{"formula": "PbZnTe2", "case": "neutral missing tellurium atom (VTe) (next to 3 Pb) in a sheet, vs. pure elements, 36 atoms/cell", "xc": "PBEsol+D3", "remark": "doubtful: it includes the strain energy of another functional's geometry", "formation energy [eV]": 1.57}
{"formula": "Ca2IrPt3Al4", "sg": "P-4m2, No. 115", "case": "neutral neon interstitial (Ne_{i}), vs. pure elements, 30 atoms/cell", "xc": "r2SCAN", "formation energy [eV]": 3.44}
{"formula": "MgScPd6", "sg": "P4/mmm, No. 123", "case": "neutral magnesium on the palladium site (MgPd) (next to 8 Pd and 4 Sc), vs. pure elements, 32 atoms/cell", "xc": "r2SCAN+rVV10", "formation energy [eV]": -0.39}
{"formula": "Zn2SnSe4", "sg": "P-42m, No. 111", "case": "neutral missing selenium atom (VSe), vs. pure elements, 28 atoms/cell", "xc": "optB88-vdW", "remark": "doubtful: it includes the strain energy of another functional's geometry", "formation energy [eV]": 1.51}
{"formula": "SnSi3C2Ge2", "sg": "Fmm2", "case": "neutral Si vacancy (site 1 of 2), 32-atom cell, from the pure elements", "xc": "HSE06", "remark": "doubtful: it includes the strain energy of another functional's geometry", "formation energy [eV]": 0.00}
{"formula": "MnCu14Zn", "sg": "Amm2, No. 38", "case": "neutral missing copper atom (VCu) (site 2 of 7), vs. pure elements, 48 atoms/cell", "xc": "r2SCAN", "formation energy [eV]": 1.18}
{"formula": "NbWMo2Si8", "sg": "I4/mmm, No. 139", "case": "neutral missing silicon atom (VSi) (next to 4 Mo, 1 Nb and 5 Si), vs. pure elements, 24 atoms/cell", "xc": "MS2", "remark": "doubtful: it includes the strain energy of another functional's geometry", "formation energy [eV]": 3.09}
{"formula": "LaPt2Ag3", "sg": "P6/mmm, No. 191", "case": "neutral missing lanthanum atom (VLa), vs. pure elements, 36 atoms/cell", "xc": "HSE06", "remark": "doubtful: it includes the strain energy of another functional's geometry", "formation energy [eV]": 5.03}
{"formula": "ZrPdSi", "sg": "Pnma, No. 62", "case": "neutral silver interstitial (Ag_{i}), vs. pure elements, 24 atoms/cell", "xc": "PBEsol", "formation energy [eV]": 6.09}
{"formula": "ordered MoS0.5Te1.5", "sg": "P-6m2, No. 187", "case": "neutral molybdenum on the tellurium site (MoTe) (site 1 of 3), vs. pure elements, 48 atoms/cell", "xc": "GAM", "remark": "doubtful: it includes the strain energy of another functional's geometry", "formation energy [eV]": 3.99}
{"formula": "epsilon-dititanium nitride", "sg": "P42/mnm, No. 136", "case": "neutral hydrogen interstitial (H_{i}), Ti-rich case, periodic cell with 24 atoms", "xc": "revTPSS", "remark": "doubtful: it includes the strain energy of another functional's geometry", "formation energy [eV]": -0.53}
{"formula": "W3MoO8", "sg": "Cm", "case": "neutral W vacancy (site 3 of 3), 36-atom cell, from the pure elements", "xc": "HSE06", "remark": "doubtful: it includes the strain energy of another functional's geometry", "formation energy [eV]": 0.30}